Task: estimate the r²SCAN result for NaPuO(PO4) in C2/c.
Answer: nearest-neighbour bond length d(P–O) 1.54 angstrom, nearest-neighbour bond length d(Pu–O) 2.09 angstrom and nearest-neighbour bond length d(Na–O) 2.26 angstrom

Task: estimate the r²SCAN result for PdVS2 in P-6m2, no. 187.
Answer: formation energy from the elements -0.8 eV per atom